Calculated properties

Fe-Ni-Al compound FeNi4Al (space group C2/m) by MACE-MPA-0 (machine-learned potential) → formation energy per atom -0.22 eV/atom
Ti-Ir-Al compound TiIrAl2 (space group I-4m2) by HSE06 (remark: doubtful: it includes the strain energy of another functional's geometry) → formation energy per atom -0.76 eV/atom
GeSbF5 (space group P1) by rev-vdW-DF2 → formation energy per atom -2.30 eV/atom
Ti-Co-Pt compound TiCo2Pt (space group P4/mmm) by r2SCAN (remark: doubtful: a missing or small moment may come from starting with too little spin, or none) → formation energy per atom -0.43 eV/atom
Sc4O (scandium oxide) (space group Cmce) by r2SCAN (remark: doubtful: it includes the strain energy of another functional's geometry) → formation energy per atom -1.25 eV/atom
YGaN2 (space group P3121) by SOGGA → formation energy per atom -1.05 eV/atom
Mg-Au-In compound Mg4Au3In (space group R-3m) by LDA (remark: doubtful: it includes the strain energy of another functional's geometry) → formation energy per atom -0.49 eV/atom
Co2PtTe6 (cobalt platinum telluride) (space group P-31m) by HSE06 (remark: doubtful: it includes the strain energy of another functional's geometry) → formation energy per atom -0.30 eV/atom
LaVO4 (lanthanum vanadate) (space group P4/nbm) by HSE06 → formation energy per atom -3.07 eV/atom
Ta-Rh compound TaRh3 (space group P63/mmc) by r2SCAN+rVV10 (remark: doubtful: it includes the strain energy of another functional's geometry) → formation energy per atom -0.61 eV/atom
Sr4Sn4O11 (space group Pm) by HSE06 → formation energy per atom -2.15 eV/atom
SbVS4 (space group C2/m), ultrathin sheet, 1 ML by HSE06+D3(BJ) (remark: doubtful: it includes the strain energy of another functional's geometry) → formation energy per atom -0.65 eV/atom
V-Pd-Cu compound VPd6Cu2 (space group C2/m) by PBEsol → formation energy per atom -0.15 eV/atom
Pd-Cu-Ga compound Pd3CuGa2 (space group P4/mmm) by r2SCAN → formation energy per atom -0.48 eV/atom
In5P2As2Sb (space group Cm) by PBEsol → formation energy per atom -0.16 eV/atom
NbWB (space group Cmcm) by PET-OMAD-S (machine-learned potential) → formation energy per atom -0.54 eV/atom
Ta5Nb4Ru (space group P4/mmm) by r2SCAN → formation energy per atom -0.11 eV/atom
SnHg3S4 (tin mercury sulfide) (space group I-42m) by PBEsol → formation energy per atom -0.19 eV/atom
BeSiSb2 (space group I-42d) by LDA (remark: doubtful: it includes the strain energy of another functional's geometry) → formation energy per atom 0.09 eV/atom
Ta-Nb-Ga compound Ta2NbGa2 (space group P4/mbm) by WC (remark: doubtful: it includes the strain energy of another functional's geometry) → formation energy per atom -0.30 eV/atom
Ti5WGe2Si2 (space group Cmmm) by r2SCAN+SOC (remark: doubtful: it includes the strain energy of another functional's geometry) → formation energy per atom -0.37 eV/atom
WMo2NbC4 (space group Imm2) by MACE-MPA-0 (machine-learned potential) → formation energy per atom -0.12 eV/atom
Sr2LaTe3 (strontium lanthanum telluride) (space group P-3m1) by r2SCAN+SOC (remark: doubtful: it includes the strain energy of another functional's geometry) → formation energy per atom -1.94 eV/atom
ordered SnSe0.25S0.75 (space group P1) by PET-OMAD-S (machine-learned potential) (remark: doubtful: it includes the strain energy of another functional's geometry) → formation energy per atom -0.47 eV/atom